We ran a collision-limit estimate on PBE0-D3(BJ) on the gas-phase reaction SiBr3 → SiBr2 + Br (remark: not checked against measurements) and found that its log10(k∞,max/s⁻¹) at 200 °C is -8.8, its log10(k∞,max/s⁻¹) at 300 °C is -4.5 and its log10(k∞,max/s⁻¹) at 400 °C is -1.4.

When the reaction RhO(MeCp)* → Rh(MeCp)* + O* on Rh(111) is calculated with optB88-vdW//rev-vdW-DF2 (remark: this method puts whole depositions too far uphill), the reaction energy with each species adsorbed separately is -0.26 eV.

We ran r2SCAN meta-GGA on a Pt interstitial ($\mathrm{Pt_{i}}$) in diamond cubic Si [Fd$\bar{3}$m] (most favourable atomic arrangement for each defect charge) and found that its relaxation volume in charge state +1 with the Fermi level at the valence band maximum is 15.0 Å3, its relaxation volume in charge state +1 with the Fermi level at the conduction band minimum is 12.2 Å3, its lower bound over defect orientations of the formation energy change per unit tensile biaxial strain in the (001) plane, charge +1, Fermi level at VBM is -130 meV/%, its max. slope of formation energy vs. (001) biaxial tensile strain across orientational variants of the defect, q = +1, E$_{F}$ = VBM is -84 meV/%, its strain derivative of the defect formation energy for uniaxial stress along [110] (tensile strain positive), charge state +1, E$_{F}$ at the VBM, minimum over defect orientations is -68 meV/% and its max. dE_f/dε over orientations (uniaxial stress ∥ [110], tensile ε > 0, q = +1, E$_{F}$ = E$_{VBM}$) is -17 meV/%.

We ran PBEsol at r²SCAN's lattice on a pair made of an Al-for-Si substitution and an Al-for-Si substitution ($\mathrm{Al_{Si}}$–$\mathrm{Al_{Si}}$) in low quartz (SiO$_{2}$) (charge -1, C1 symmetry, atom: the defect's Al, with 4 O as neighbours) and found that its ω$_{E}$ (stiffest axis, all other atoms clamped) is 554 cm-1.

We ran r²SCAN+rVV10//rev-vdW-DF2 on the surface reaction Si$_{3}$H$_{8}$_ads + F_ads → SiH$_{3}$SiH$_{2}$SiH$_{2}$_ads + HF_ads on Si-terminated TaSi$_{2}$(10$\bar{1}$2) (remark: the same calculation in rev-vdW-DF2 missed its lab check; a lower path, on which other bonds change too, may exist; only an estimate, as no saddle converged) and found that its activation barrier from reactants adsorbed at infinite separation is 2.04 eV.

When the reaction Ru(tmm)(CO)3 → C7H5O3Ru* + H* (by C-H scission; Ru(tmm)(CO)3 = tricarbonyl(trimethylenemethane)ruthenium) at a full inhibitor layer of butylphosphonic acid (bound by BuPO3H2 → PC4H10O3* + ½ H2; 5.9 per nm²), less one molecule per cell, on clean Mo(110) (simulation cell cross-section 1.54 nm²) is calculated with optB88-vdW//r²SCAN+rVV10 (remark: not checked against measurements; from a constrained structure, not a true saddle; the inhibitors move aside, over an unknown barrier; the reference layer relaxed to a lower form), the saddle-point energy relative to the isolated reactants is 5.35 eV, the E$_{TS}$ − E$_{IS}$, with the adsorbed state as initial state (IS) is 5.89 eV and the ΔE‡ shift of the TS level by the inhibitor (inhibited − uninhibited, best site on each) is 9.63 eV.

We ran ωB97M-V//ωB97X-D3(BJ) on dissociative electron attachment to gas-phase MoHCl$_{4}$ yielding MoCl$_{4}$⁻ + H (remark: not checked against measurements) and found that its thermochemical threshold E$_{th}$(0 K) is -1.69 eV.

We ran B3LYP-D4/C-PCM on the intermediate that forms when the F⁻ ion cleaves the Mo–O bond of an aqueous MoO$_{2}$(OH)-OMoO$_{2}$OH cluster representing MoO$_{3}$ (3 further explicit waters, etchant at 1 mol/L, a path on which the metal first binds the new group; at this point: with the bond whole and a new group other than water on the metal) and found that its Mo–O distance to the leaving group is 1.894 Å, its d(Mo–F) of the new bond is 1.915 Å and its new bond–leaving group bond angle is 88 degrees.

When the Pt(001)/P4mm-BaTiO$_{3}$(001)/Pt(001) junction in short circuit (film: 17 cation layers, termination: TiO$_{2}$, biaxial strain: -3%, electrodes: Pt (fcc) strained to the film, model: abrupt single-domain) is calculated with TASK on r²SCAN+rVV10 geometries (remark: the same calculation in HSE06 missed its lab check; a band edge is near the Fermi level in r2SCAN+rVV10, so carriers may spill into the film), the Schottky barrier for electrons Φ$_{Bn}$ (P away from the contact) is 0.80 eV, the n-type Schottky barrier with polarisation pointing towards the interface is 0.12 eV, the Φ$_{p}$ (P pointing away from the interface) is 1.90 eV and the hole injection barrier at the electrode to which the polarization points is 2.58 eV.

We ran HSE06-D3(BJ)//r²SCAN+rVV10 on the reaction S-H* + MoO2Cl2 → S-MoO2Cl* + HCl (first ligand exchange) on Ge(100) (2×1) dimer surface, one SH and one H per dimer, SH on the same-side atom of successive dimers (periodic surface cell, 1.28 nm²) (remark: r2SCAN+rVV10 missed its lab check on barriers) and found that its surface reaction barrier from the adsorbed reactant, E$_{act}$ is 0.73 eV, its energy of the transition state above the separated reactants is -0.11 eV, its backward barrier from the adsorbed products is 0.25 eV and its overall reaction barrier, maximum energy rise from any state to a subsequent state, including product desorption is 0.73 eV.

When a twofold-coordinated O with a dangling bond (bonded to two Hf) near the a-HfO$_{2}$/monolayer-WSe$_{2}$ interface (1.5 Å into the amorphous HfO2 from interface 1, total charge 0, reaction: O-H + H′2 → O-H′ + HH′) is calculated with r²SCAN+rVV10 (remark: one path at one site in one model; only H's modes are counted; not checked against measurements), the vibrational zero-point term in the forward activation barrier for ¹H is -0.137 eV, the ΔE$_{ZPE}$‡ (forward, D) is -0.097 eV, the ΔZPE of the reverse barrier with hydrogen is -0.115 eV, the zero-point energy correction to the reverse barrier for deuterium is -0.081 eV, the zero-point energy correction to the reaction energy, with hydrogen is -0.023 eV and the ZPE correction to ΔE$_{rxn}$ with D in place of H is -0.016 eV.

We ran optB88-vdW//rev-vdW-DF2 on dissociation of adsorbed cyclo[CCHCH(O)CH$_{2}$CH$_{2}$CH] into cyclo[CCCH$_{2}$CH$_{2}$CH(O)CH]* and H* on W(110) (remark: not checked against measurements) and found that its reaction energy with each species adsorbed separately is -0.86 eV.